DFT results

formula & symmetry & case & method & remark & result \\
\hline
perovskite-phase SrTiO₃ & - & (110) film clamped to the lattice of LaNiO3, space group Imma, pseudocubic axes a ≤ b & DFT-LDA & the same calculation in r2SCAN+rVV10 missed its lab check; functionals disagree on whether it's polar; r2SCAN+rVV10 missed a lab check of how strain shifts anatase's soft mode; omits the quantum motion that keeps real SrTiO3 non-polar & soft-mode frequency along a 73 cm-1; soft-mode frequency along b 73 cm-1; soft-mode frequency along c 166 cm-1; soft-mode share of the ionic permittivity along a 0.26; soft-mode share of the ionic permittivity along b 0.76; soft-mode share of the ionic permittivity along c 0.60 \\
octafluorocyclobutane adsorbed on Si(100)-(2×1), with one F on each dimer atom & - & coverage 0.85 per nm², intact & RPBE-D3//r2SCAN+rVV10 & not checked against measurements & adsorption energy (negative if bound) -0.10 eV \\
pair of neutral Al and Fe atoms in vacuum & - & lowest electronic state found, head-on collision, vs. center-of-mass energy & scalar-relativistic LDA & not checked against measurements & distance of closest approach (at 1 eV) 1.614 Å; distance of closest approach (at 3 eV) 1.522 Å; distance of closest approach (at 10 eV) 1.334 Å; distance of closest approach (at 30 eV) 1.113 Å; distance of closest approach (at 100 eV) 0.876 Å; distance of closest approach (at 300 eV) 0.654 Å \\
gas-phase dissociation BCl2(acac) → BCl(acac) + Cl & - & acac: acetylacetonato & B2GP-PLYP-D3(BJ)//ωB97X-D3(BJ) & not checked against measurements & bond dissociation energy at 0 K 3.34 eV \\
Mn_W + H adatom pair in a suspended 2H-WS₂ monolayer & - & - & hybrid DFT (HSE06) & such sites, shapes and spins missed their lab check & Bader charge of the Mn atom (charge -2) 1.21 e; distance from the H atom to its nearest neighbour, S (charge -2) 1.35 Å; height of the H atom above the sheet's outer atomic plane (charge -2) 1.07 Å; Bader charge of the H atom (charge -2) -0.01 e \\
pristine W(110) compared to a-TiO₂ with a surface OH density of 4.1 per nm² & - & initial uptake of tetrakis(dimethylamido)hafnium after the inhibitor acetic acid (100 Pa; a full layer wherever it stays), P_prec = 10 Pa & transition-state theory on rev-vdW-DF2//r2SCAN+rVV10 (no better than guessing on published processes) & this method missed its lab check on sticking probabilities; first steps on ideal surfaces, not a film's selectivity; one patch of a glass that a learned potential made; the limits are for a further step that takes 1 s or no time; this approach missed its lab check on selectivity; uptake on TiO2 is rough; uptake on W(110) is rough & lower limit of log10 of the uptake rate on W(110) over that on TiO2 (150 °C) -28.9; lower limit of log10 of the uptake rate on W(110) over that on TiO2 (250 °C) -23.7; lower limit of log10 of the uptake rate on W(110) over that on TiO2 (350 °C) -20.1; upper limit of log10 of the uptake rate on W(110) over that on TiO2 (150 °C) -20.2; upper limit of log10 of the uptake rate on W(110) over that on TiO2 (250 °C) -14.2; upper limit of log10 of the uptake rate on W(110) over that on TiO2 (350 °C) -10.0 \\
a shorted capacitor of wurtzite AlN (0001) between Ti-ended TiN(111) electrodes & - & 8 cation planes thick, rock-salt TiN strained to fit the film, abrupt single-domain model & r2SCAN+rVV10 & not checked against measurements; sensitive to spin & out-of-plane electric field in the film (negative if it opposes the polarization) 2.1 MV/cm \\
substrate-free ZrO₂ film 8 cation layers thick, cut parallel to the (100) plane of the tetragonal P42/nmc crystal & - & Miller indices referred to a 3.6 × 3.6 × 5.2 Å cell, 1 H₂O adsorbed per 37 Å² surface cell on each side & r2SCAN+rVV10 & not checked against measurements; it may have no barrier to the lower form; only metastable & effective coordination number in cation layer 1 (counted from the surface, mean of both faces) 5.8; effective coordination number in cation layer 2 (counted from the surface, mean of both faces) 6.9; effective coordination number in cation layer 3 (counted from the surface, mean of both faces) 6.4; effective coordination number in cation layer 4 (counted from the surface, mean of both faces) 6.55 \\
Mo(110) with 25% of its top-layer atoms replaced by Bi & - & - & r2SCAN+rVV10 & the added element's arrangement is assumed & work function 4.20 eV \\
SiO₂ (amorphous, 4.1 OH/nm²) with the adsorbate from O-H* + Ru(PhEt)(Et-chd) → O-Ru(PhEt)(Et-chd·H)* & - & reaction Ru(PhEt)(Et-chd·H)* + H2 → RuH(PhEt)(Et-chd·H)* + H* (with that H on an atom that held the fragment), 1.45 nm² of surface per supercell & rev-vdW-DF2//r2SCAN+rVV10 & not checked against measurements; a lower path may exist; one patch of a glass that a learned potential made; other bonds change too; the precursor's own reaction is doubtful; the saddle may be that of another motion; the slab has a lower form & activation barrier (from the adsorbed state) 0.83 eV; transition-state energy (relative to the separated reactants) 0.75 eV \\
AlH₂(N(CH₃)₂)* → AlH(N(CH₃)₂)* + H* on Al-terminated RuAl(100) & - & - & rev-vdW-DF2 & this method missed its lab check & activation barrier from the adsorbed reactant 0.88 eV; energy of the transition state relative to the gas-phase reactant -1.83 eV \\
low-density non-crystalline InGaZnO₄ (mass density 5.53 g/cm³) & - & Zn atom (bonded to 4 O at 1.92 to 2.22 Å), pristine, quenched model 2 & LAK on r2SCAN geometries & such values missed their lab check; a learned potential made the glass & quadrupole coupling C_Q of ⁶⁷Zn -26.5 MHz \\
F on O's site in a stack of amorphous Al2O3 between TaN(001) electrodes & - & 2.0 Å from the electrode's outer plane at interface 1, at a site bonded to 2 Al + 1 Ta, 8.0×10¹³ per cm² & DFT (PBEsol) & one site in one model & number of Bader electrons that the electrode gains from the defect 0.52; Bader charge of the F atom -0.89 e \\
F adatom on Si/Ti-terminated Ti₅Si₃(0001) & - & - & optB88-vdW//rev-vdW-DF2 & the same calculation in rev-vdW-DF2 missed its lab check on binding energies; the program warned about an electronic state & harmonic free energy of adsorption at 10 Pa (200 °C) -5.41 eV; harmonic free energy of adsorption at 10 Pa (300 °C) -5.20 eV; harmonic free energy of adsorption at 10 Pa (400 °C) -4.98 eV \\
the second transition state in the aqueous cleavage of the Si-O bond of Si(CH2NH2)(OH)2-OSiH3 (a cluster model of a low-k film or a silane's monolayer) by water & - & 3 further explicit waters, in pure water, associative path; at this point: Si-O breaks & B3LYP-D4/C-PCM & - & Si-O distance (bond to the leaving group) 2.270 Å; magnitude of the imaginary frequency 174 cm-1 \\
elementary step SiCl₂CH₃* → CH₃* + SiCl₂* on NiSi(111) with mixed Ni/Si termination & - & - & rev-vdW-DF2 & - & C-Si distance in the transition state (breaking bond) 2.15 Å; magnitude of the transition state's imaginary frequency (rigid slab) 156 cm-1; net Bader charge on the adsorbate in the transition state -0.23 e; zero-point correction to the forward barrier -0.05 eV \\
bare W(110) versus amorphous Si3N4 with 4.3 NH2 and 4.3 NH per nm² & - & initial uptake of triethylaluminium after the inhibitor (dimethylamino)trimethylsilane (100 Pa; a layer with a one-molecule gap in each cell wherever it stays), precursor at 10 Pa & transition-state theory on rev-vdW-DF2//r2SCAN+rVV10 (no better than guessing on published processes) & this method missed its lab check on sticking probabilities; first steps on ideal surfaces, not a film's selectivity; one patch of a glass that a learned potential made; the slab has a lower form; this approach missed its lab check on selectivity; uptake on W(110) may be too high & log10 of the uptake rate on W(110) over that on Si3N4 (150 °C) 0.1; log10 of the uptake rate on W(110) over that on Si3N4 (250 °C) 0.9 \\
monoclinic HfO2 & P21/c & Ni on Hf's site, charge +1, spin 1/2, about C1 symmetry, nucleus: O with 3 Hf at 2.04 to 2.17 Å, 2.79 Å from the atom with the most spin & hybrid DFT (HSE06) & a lower, rearranged state exists; the ground state is unsure & principal ¹⁷O hyperfine value (smallest in size) -0.86 MHz; principal ¹⁷O hyperfine value (middle in size) -1.14 MHz; principal ¹⁷O hyperfine value (largest in size) -18.5 MHz; core-polarization part of the isotropic ¹⁷O hyperfine coupling 4.75 MHz \\
solid Mo(C16H20)H2 (C16H20 has SMILES CC(C)(c1ccc[cH-]1)C(C)(C)c1ccc[cH-]1) & - & molecular crystal, sp. gr. C2/c, Z(primitive) = 4 & rev-vdW-DF2 & - & density 1.605 g/cm³; lattice constant along the unique axis 7.559 Å \\
the reaction CH3CH* → CH2CH* + H* on N/Ti-terminated TiN(100) & - & - & r2SCAN+rVV10//rev-vdW-DF2 & the same calculation in rev-vdW-DF2 missed its lab check & activation barrier from the adsorbed reactant 1.14 eV \\
elementary step CH₂CHO* + O* → CH₂CO* + OH* on Ir(111) & - & - & optB88-vdW//rev-vdW-DF2 & the same calculation in rev-vdW-DF2 missed its lab check; a lower path, on which other bonds change too, may exist & activation barrier from the separately adsorbed reactants 1.41 eV \\
amorphous In-Ga-Zn oxide (In:Ga:Zn = 2:1:1) & - & O atom (bonded to 4 In; 3.97 Å from the defect) at interstitial H (charge -1; as a hydroxyl; nearest metals Ga at 2.4 Å, In at 2.7 Å, In at 2.9 Å, Zn at 2.9 Å and In at 3.1 Å) & LAK on r2SCAN geometries & such values missed their lab check; a learned potential made the glass; the structure isn't a minimum in HSE06; it may ionize in a larger cell; metals trap two of the electrons, and in HSE06 such forms are almost never as stable as charge +1; includes a lasting rearrangement of the glass & quadrupole coupling C_Q of ¹⁷O 2.21 MHz \\
perovskite SrTiO3 with 1 Ga for Ti and 1 interstitial H in 8 formula units & - & lowest arrangement found, stress-free, space group P1, pseudocubic axes a ≤ b ≤ c & DFT (PBEsol) & not checked against measurements & lattice constant a 3.871 Å; lattice constant b 3.912 Å; lattice constant c 3.918 Å; volume per formula unit 59.33 Å³; mean bond angle at the anions that join octahedra 169.9 degrees; largest deviation of a cell angle from 90° 0.1 degrees \\
gas-phase reaction TaI3 → TaI2 + I & - & - & a collision-limit estimate on ωB97M(2)//PBE0-D3(BJ) & not checked against measurements; a ground state's spin is unsure & log10 of an upper bound on the high-pressure rate constant in s⁻¹ (200 °C) -20.1; log10 of an upper bound on the high-pressure rate constant in s⁻¹ (300 °C) -13.9; log10 of an upper bound on the high-pressure rate constant in s⁻¹ (400 °C) -9.5 \\
amorphous In-Ga-Zn oxide (In:Ga:Zn = 2:1:3) & - & O atom (bonded to 1 In, 1 Ga and 1 Zn; to 1 In, 1 Ga and 2 Zn without the defect; 1.76 Å from the defect) at an O vacancy (charge +2; the missing O was bonded to 2 In, 1 Ga and 1 Zn; nearest metals In at 2.2 Å, Ga at 2.3 Å, In at 2.3 Å, Zn at 2.9 Å and Zn at 3.4 Å) & LAK on r2SCAN geometries & such values missed their lab check; a learned potential made the glass; includes a lasting rearrangement of the glass & quadrupole coupling C_Q of ¹⁷O 3.58 MHz \\
amorphous phase of In-Ga-Zn-O with 3:1:2 cation stoichiometry & - & Zn atom (neighbours O at 1.92, 1.92 and 2.00 Å; nearest metal Ga at 2.88 Å; 2.09 Å from the defect) at an O vacancy (charge +1; the missing O was bonded to 1 In and 2 Zn; nearest metals In at 2.0 Å, Zn at 2.1 Å, Zn at 2.2 Å, In at 3.3 Å and Ga at 3.5 Å) & DFT (r2SCAN) & a learned potential made the glass; this form is never the stable one in HSE06 & net s spin on the atom (in its PAW sphere) 0.014 electrons; net p spin on the atom (in its PAW sphere) 0.023 electrons; net d spin on the atom (in its PAW sphere) 0.009 electrons \\
Ti on free-standing graphene with a quadruple vacancy formed by removing one C and its three nearest neighbours & - & relaxed adsorption geometry & r2SCAN+rVV10 & - & Bader charge of Ti 1.58 e; shortest Ti-C distance 1.98 Å \\
gaseous RhI(CO)2 & - & name: dicarbonyliodorhodium & ωB97X-D3(BJ) & - & zero-point energy 0.474 eV; lowest harmonic wavenumber 61 cm-1; highest harmonic wavenumber 2208 cm-1 \\
otherwise H-passivated Si(001)-2×1 surface with rebonded SB steps & - & reaction Ge2H6(g) → GeH3* + GeH3* (dissociative adsorption; GeH3 goes to the Ge atom and GeH3 to the Si atom) at two neighbouring rebonded atoms at a step's foot (bare Si and bare Ge), slab model with a 4.73 nm² lateral cell & r2SCAN+rVV10 & - & Ge-Ge distance at the transition state (a bond that the reaction forms) 2.73 Å; Ge-Si distance at the transition state (a bond that the reaction forms) 3.08 Å; Ge-Ge distance at the transition state (a bond that the reaction breaks) 2.58 Å; lower bound on the transition state's imaginary frequency 161 cm-1 \\
one Pt atom on free-standing monolayer 1H-MoS2 with one S vacancy in the upper face, at 6% biaxial tension & - & - & rev-vdW-DF2 on r2SCAN+rVV10 geometries & the same calculation in r2SCAN+rVV10 missed its lab check & binding energy (at its deepest site, against the free atom, positive if bound) 6.50 eV; energy relative to the free atom (at the transition state for passing through) -4.17 eV \\
fluorinated silicate glass (SiOF) containing 7 at.% F (Si₃₆F₈O₆₈ cell) & - & one Xe atom, bottleneck geometry for a single cell: centre to nearest atom of the empty glass 2.28 Å, shortest guest–glass separation Xe···O 3.02 Å & rev-vdW-DF2 on r2SCAN+rVV10 geometries & not checked against measurements; the glass is a bond-switching model & barrier to permeation (highest point of the easiest path through the glass, relative to the free gas) 1.02 eV; barrier to diffusion (highest point of the easiest path through the glass, relative to the lowest site) 1.38 eV \\
interstitial O in amorphous In-Zn oxide (In:Zn = 5:1) & - & - & HISS & a learned potential made the glass; not checked against measurements, and a related check on crystals missed & standard deviation over sites of the transition level (0/-2) 0.18 eV; standard deviation over sites of the transition level above valence band (0/-2) 0.23 eV \\